First-principles data

r²SCAN + spin-orbit coupling predicts that C6H3KN8O9 [P-1] has a VB spin splitting of 0.00 meV, a k-linear spin-splitting coefficient of the valence band of 0.00 eV Å, a conduction-band spin splitting of 0.00 meV and a conduction-band spin-splitting coefficient α of 0.00 eV Å.

DFT (r2SCAN) predicts that Hf3Pd2Ga4 intermetallic [C2/m] has an unscreened Drude ħω_p of 3.34 eV, a minimum unscreened ħω_p over polarizations of 2.80 eV, an energy of the lowest-lying plasmon of 15.97 eV, an αs (opaque sample) of 45 %, a visible light transmission (VLT) through a 10 nm film of 27 % and a bandwidth of hyperbolic dispersion of 0.00 eV.

r²SCAN+U predicts that lindgrenite (Cu3Mo2O8(OH)2) has an absolute difference between majority- and minority-spin VBM energies of 0.03 eV and an opposite-spin conduction band edge above the CBM of 0.14 eV.

DFT (r2SCAN) gives PtZn2Ga intermetallic [P63/mmc] an elastic tensor component C11 of 221 GPa, an elastic tensor component C12 of 134 GPa, an elastic tensor component C13 of 75.4 GPa, an elastic tensor component C33 of 208 GPa and an elastic tensor component C44 of 40.1 GPa.

r²SCAN+rVV10 gives BiAuS2 (bismuth gold sulfide) [Cm] a pressure coefficient of the band gap dE_g/dP of -97.0 meV/GPa, a computed ∂Eg/∂(ln V) of 2.50 eV, a computed dE_g^dir/d ln V of 2.65 eV and a bulk modulus −V(∂P/∂V) of 25.7 GPa.

r²SCAN+U predicts that Mn1 O4 Se1 [Cmcm] has a hole effective mass along the a axis of 2.6 m₀, an effective mass of holes in the b direction of 11 m₀ and an effective mass of holes in the c direction of 14 m₀.

DFT (r2SCAN) gives Nb6WMo5 intermetallic [Immm] an elastic tensor component C44 of 57.0 GPa, an elastic tensor component C55 of 122 GPa and an elastic tensor component C66 of 56.9 GPa.

r²SCAN+rVV10 gives Y3AlTe (yttrium aluminum telluride) [C2/m] a Fermi-level density of states g(EF) in the presence of SOC of 0.47 per eV per atom.

r²SCAN+rVV10 predicts that As2 Fr2 P1 [Fmmm] has an As 4s orbital occupancy per atom of 1.7, an arsenic 4s band centre (filled states only, valence band top at zero) of -10.73 eV, an As 4p orbital occupancy per atom of 3.7, an arsenic 4p band centre (filled states only, valence band top at zero) of -2.93 eV, a P 3p orbital occupancy per atom of 3.8 and a phosphorus 3p band centre (filled states only, valence band top at zero) of -2.98 eV.

DFT (r2SCAN) predicts that Hf2FeCo intermetallic [P4/mmm] has a CIELAB lightness L* of 75, a CIE a* of -2, a b* of 2 and a colour coordinate C* (CIELAB) of 2.

DFT (r2SCAN) gives Pr3Ni4Ge4 (praseodymium nickel germanide) [Immm] a ρλ product along the least favorable axis of 26.0 ×10⁻¹⁶ Ω m².

r²SCAN+rVV10 predicts that S3 Sb3 Se1 [P-1] has a DOS(EF) of 0.16 per eV per atom.

DFT (r2SCAN) gives Cu1 O6 Sr1 Te2 [C2/c] an effective mass of holes in the b direction of 43 m₀.

r²SCAN+U shifted to the HSE06 gap gives Co3NbO8 [P1] a n at 589 nm along the indicatrix axis 16° from the crystallographic c axis of 2.87, a refractive index at 589 nm in a direction 27° from the b axis of 3.11 and a refractive index for 589 nm light polarised at an angle of 58° to the a-axis of 3.23.

r²SCAN+rVV10 gives K4Ce3ThS8 [R-3m] a heat of formation of -2.09 eV per atom.

DFT (r2SCAN) gives In5Sn4Bi2 intermetallic [C2/m] a reflectivity at 450 nm of 85 %, a reflectivity at 550 nm of 87 %, a reflectivity at 633 nm of 87 % and a reflectivity at 650 nm of 87 %.

DFT (r2SCAN) predicts that Sc2ZrPt2 [P4/mbm] has a Fermi-level density of states g(EF) in the presence of SOC of 0.94 per eV per atom and an atomization energy per atom with SOC of 5.78 eV per atom.

DFT (r2SCAN) predicts that CaRhAl4 [Pmma] has a plasma energy of 3.86 eV, a square root of the mean-square Fermi velocity of 6.34 ×10⁵ m/s, a ρ0 × λ of 22.6 ×10⁻¹⁶ Ω m², a lowest Drude plasma frequency of 3.28 eV, an ωp,max of 4.74 eV and a product of resistivity and electron mean free path along the most favourable axis of 15.9 ×10⁻¹⁶ Ω m².

DFT (r2SCAN) predicts that Ba3 O16 P4 Sb2 [C2/c] has a conduction-band density-of-states effective mass of 10 m₀, a Nc at 300 K of 8.3e+20 cm^-3, an energy separation between the two lowest conduction bands of 0.00 eV, a hole eff. mass of 4.0 m₀, a hole DOS mass mdh of 3.5 m₀ and a NV (300 K) of 1.7e+20 cm^-3.

r²SCAN+rVV10 predicts that AuSn5Te4 (gold tin telluride) [I4/mmm] has a mean atomic volume of 29.4 Å³/atom.

DFT (r2SCAN) gives Ca3 Ge1 Si3 Sr1 [Pmm2] an average interband contribution to Im(ε) in the 800–2500 nm range of 7.8.

r²SCAN+rVV10 predicts that HgMn4S8 (mercury manganese sulfide) [P-1] has a heat of formation of -0.71 eV per atom.

r²SCAN+rVV10 gives SrScSb (strontium scandium antimonide) [P4/nmm] an average interband contribution to Im(ε) in the 800–2500 nm range of 12.

DFT (r2SCAN) gives Ir4PdB4 (iridium palladium boride) [P-1] a palladium electric field gradient (Vzz) of 3.72 ×10²¹ V/m², an EFG asymmetry parameter η at the Pd site of 0.70, a magnitude of the Pd quadrupole coupling constant of 59.3 MHz and a highest nuclear quadrupole resonance frequency of palladium of 16.5 MHz.

DFT (r2SCAN) predicts that Ca2Zn4GaGe3 [P-4m2] has a mean atomic volume of 18.9 Å³/atom.

DFT (r2SCAN) gives Zr3Ta2Ga3 intermetallic [P63/mcm] a small-sphere absorption in water over the 400–700 nm range of 14 μm²/μm³ and a small-sphere absorption in water over the 700–1350 nm range of 4.2 μm²/μm³.

r²SCAN+rVV10 gives K2Tl3AgBr6 (potassium thallium silver bromide) [C2/m] a distance between the nearest silver and bromine atoms of 2.87 angstrom, a distance between the nearest potassium and bromine atoms of 3.21 angstrom and a distance between the nearest thallium and bromine atoms of 3.23 angstrom.

r²SCAN+rVV10 gives SrZrTe4 [Cmcm] a mean atomic volume of 33.0 Å³/atom.

DFT (r2SCAN) predicts that Pd6Cu2Ag [P-6m2] has a mean net atomic charge of Pd from Bader analysis of -0.10 e, a mean net atomic charge of Cu from Bader analysis of 0.24 e and a mean net atomic charge of Ag from Bader analysis of 0.12 e.

DFT (r2SCAN) gives CrPdAu6 intermetallic [P4/mmm] a largest sphere-integrated spin magnetic moment of 3.87 μB.

DFT (r2SCAN) gives BaZn3Sn4O12 (barium zinc tin oxide) [Im-3] a K/μ of 2.21, a longitudinal sound velocity of 6.56 km s⁻¹, a shear-wave speed cs of 3.49 km s⁻¹, a vm of 3.90 km s⁻¹, a Debye temperature (ΘD) of 509 K and a glass limit of κ_lat of 1.5 W m⁻¹ K⁻¹.

DFT (r2SCAN) gives DyPtIn intermetallic [P-62m] a Dy 5d orbital occupancy per atom of 2.1, a centroid of the occupied Dy 5d PDOS (EF = 0) of -2.63 eV, a Pt 5d orbital occupancy per atom of 9.0, a centroid of the occupied Pt 5d PDOS (EF = 0) of -3.41 eV, an In 5s orbital occupancy per atom of 1.1 and a centroid of the occupied In 5s PDOS (EF = 0) of -5.99 eV.